Within RPBE, a Ga dangling bond (backed by three N) near the interface of SiO2 on the polar faces of GaN (0.7 Å into the GaN from interface 1, the Ga face, (0001), of GaN against SiO2, total charge 0, reaction: Ga• + H2 → Ga-H + H) (remark: one path at one site in one model; the released atom ends up bonded, not free; not checked against measurements) is found to have an energy of the reaction-path starting point relative to the neutral dangling bond and H2 at infinite separation of 0.30 eV, a transition-state energy, ETS, with the bare neutral dangling bond and H2 in the gas phase as the energy zero of 1.20 eV, a ΔEFS vs. DB⁰ + H2(g) of 1.18 eV and a reaction energy at infinite separation of reactants and products of 1.58 eV.

Within RPBE, an N dangling bond (backed by two Ga and one Al) near the interface of Si3N4 on the polar faces of Al0.25Ga0.75N (0.9 Å into the Al0.25Ga0.75N from interface 2, the N face, (000-1), of Al0.25Ga0.75N against Si3N4, total charge 0, reaction: N• + H2 → N-H + H) (remark: one path at one site in one model; the released atom ends up bonded, not free; not checked against measurements) is found to have an energy of the reaction-path starting point relative to the neutral dangling bond and H2 at infinite separation of 0.48 eV, a transition-state energy, ETS, with the bare neutral dangling bond and H2 in the gas phase as the energy zero of 0.71 eV, a ΔEFS vs. DB⁰ + H2(g) of -0.13 eV and a reaction energy at infinite separation of reactants and products of 0.00 eV.

A Si dangling bond (backed by three Si, a centre of the Pb family) near the interface of SiO2 on fully strained Si0.75Ge0.25(110) (a∥ = a_Si) (0.9 Å into the Si0.75Ge0.25 from interface 1, total charge 0, reaction: Si• + H2 → Si-H + H) was studied in r²SCAN (remark: one path at one site in one model; the released atom ends up bonded, not free; the reactants have a lower arrangement; the same calculation in HSE06 missed its lab check), where its energy of the reaction-path starting point relative to the neutral dangling bond and H2 at infinite separation equals 0.24 eV.

a threefold-coordinated Ge atom with one dangling bond and three Ge neighbours, near the interface between GeO2 and Ge(001) (0.9 Å into the Ge from interface 1, total charge 0, reaction: Ge• + H2 → Ge-H + H) was studied in r²SCAN (remark: one path at one site in one model; not checked against measurements), where its energy of the reaction-path starting point relative to the neutral dangling bond and H2 at infinite separation equals 0.08 eV, its transition-state energy, ETS, with the bare neutral dangling bond and H2 in the gas phase as the energy zero equals 1.56 eV and its reaction energy at infinite separation of reactants and products equals 1.62 eV.

a C dangling bond (backed by three Si) near the interface of SiO2 on the polar faces of 4H-SiC (model 4) (0.8 Å into the 4H-SiC from interface 2, the C face, (000-1), of 4H-SiC against SiO2, total charge 0, reaction: C• + H2 → C-H + H) was studied in r²SCAN (remark: one path at one site in one model; the same calculation in HSE06 missed its lab check), where its energy of the reaction-path starting point relative to the neutral dangling bond and H2 at infinite separation equals 0.63 eV, its transition-state energy, ETS, with the bare neutral dangling bond and H2 in the gas phase as the energy zero equals 0.75 eV and its reaction energy at infinite separation of reactants and products equals 0.34 eV.

Si dangling bond back-bonded to two N and one O near the Si2N2O/Si(001) interface (3.5 Å into the amorphous Si2N2O from interface 1, total charge 0, reaction: Si• + H2 → Si-H + H) was studied in RPBE (remark: one path at one site in one model; not checked against measurements), where its energy of the reaction-path starting point relative to the neutral dangling bond and H2 at infinite separation equals 0.94 eV, its transition-state energy, ETS, with the bare neutral dangling bond and H2 in the gas phase as the energy zero equals 1.25 eV, its ΔEFS vs. DB⁰ + H2(g) equals 1.25 eV and its reaction energy at infinite separation of reactants and products equals 0.73 eV.

A Si dangling bond (backed by three Si, a centre of the Pb family) near the interface of HfO2/SiO2 on Si(110) (0.9 Å into the Si from interface 1, the upper (110) face of Si against SiO2, total charge 0, reaction: Si• + H2 → Si-H + H) was studied in HSE06 (remark: one path at one site in one model; the released atom ends up bonded, not free; this method missed its lab check), where its energy of the reaction-path starting point relative to the neutral dangling bond and H2 at infinite separation equals 0.45 eV, its transition-state energy, ETS, with the bare neutral dangling bond and H2 in the gas phase as the energy zero equals 1.81 eV, its ΔEFS vs. DB⁰ + H2(g) equals 0.84 eV and its reaction energy at infinite separation of reactants and products equals 1.53 eV.

Within HISS, a Si dangling bond (backed by two Si and one Ge) near the interface of SiO2 on Si0.5Ge0.5(001) strained to Si (0.8 Å into the Si0.5Ge0.5 from interface 2, total charge 0, reaction: Si• + H2 → Si-H + H) (remark: one path at one site in one model; the released atom ends up bonded, not free; the same calculation in HSE06 missed its lab check) is found to have an energy of the reaction-path starting point relative to the neutral dangling bond and H2 at infinite separation of 0.26 eV, a transition-state energy, ETS, with the bare neutral dangling bond and H2 in the gas phase as the energy zero of 1.41 eV and a reaction energy at infinite separation of reactants and products of 1.08 eV.

the •Si≡N3 defect near the interface of Si3N4 on polar-face GaN (1.0 Å into the amorphous Si3N4 from interface 2, the N face, (000-1), of GaN against Si3N4, total charge 0, reaction: Si• + H2 → Si-H + H) was studied in r²SCAN (remark: one path at one site in one model; not checked against measurements), where its energy of the reaction-path starting point relative to the neutral dangling bond and H2 at infinite separation equals 0.12 eV, its transition-state energy, ETS, with the bare neutral dangling bond and H2 in the gas phase as the energy zero equals 0.68 eV and its reaction energy at infinite separation of reactants and products equals 0.70 eV.

Within r²SCAN, a Si dangling bond (backed by three O) near the interface of SiO2 on Si(110) (4.3 Å into the amorphous SiO2 from interface 2, total charge 0, reaction: Si• + H2 → Si-H + H) (remark: one path at one site in one model; the reactants have a lower arrangement; the same calculation in HSE06 missed its lab check) is found to have an energy of the reaction-path starting point relative to the neutral dangling bond and H2 at infinite separation of 0.31 eV.

a Ga dangling bond (backed by three N) near the interface of Al2O3 on Al0.25Ga0.75N(0001) (0.9 Å into the Al0.25Ga0.75N from interface 1, the Ga face, (0001), of Al0.25Ga0.75N against Al2O3, total charge 0, reaction: Ga• + H2 → Ga-H + H) was studied in LC-ωPBE (remark: one path at one site in one model; not checked against measurements), where its energy of the reaction-path starting point relative to the neutral dangling bond and H2 at infinite separation equals 0.91 eV, its transition-state energy, ETS, with the bare neutral dangling bond and H2 in the gas phase as the energy zero equals 1.49 eV and its reaction energy at infinite separation of reactants and products equals 1.12 eV.

Within r2SCAN+rVV10, a gallium dangling bond back-bonded to three nitrogen atoms near the interface of Al2SiO5 with the (0001) surface of GaN (0.9 Å into the GaN from interface 1, the Ga face, (0001), of GaN against Al2SiO5, total charge 0, reaction: Ga• + H2 → Ga-H + H) (remark: one path at one site in one model; the released atom ends up bonded, not free; not checked against measurements) is found to have an energy of the reaction-path starting point relative to the neutral dangling bond and H2 at infinite separation of 0.92 eV, a transition-state energy, ETS, with the bare neutral dangling bond and H2 in the gas phase as the energy zero of 1.53 eV and a reaction energy at infinite separation of reactants and products of 1.47 eV.